DFT results

Calculations on AlMoNb$_{2}$ [#40] with PET-MAD-S 1.6 (machine-learned potential) yield a lowest optical phonon at the zone centre (negative if imaginary) of 127.4 cm⁻¹.